At the SevenNet-l3i5 (machine-learned potential) level, rhombohedral ordered PbS₀.₆Te₀.₄ in R3̄m shows a volume of 30.2 Å³/atom.